1. Ba₂Cu₂HfSeS₄ in C2/m: hybrid DFT (HSE06) (remark: doubtful: it includes the strain energy of another functional's geometry) excess enthalpy over a mechanical mixture of C2/m Ba₂Cu₂HfS₅ and C2/m Ba₂Cu₂HfSe₅ 9.232 meV/atom